{"formula": "Ni5AlSi2", "sg": "Pbam", "xc": "r²SCAN", "bare Drude plasma energy [eV]": 3.99, "lowest of the three principal unscreened plasma energies [eV]": 3.59, "lowest-energy plasmon [eV]": 19.87, "plasmonic quality factor −ε_1/ε_2 at 633 nm": 0.28, "opaque-surface solar absorptance α_sol [%]": 40, "daylight transmittance of a 10 nm film [%]": 30}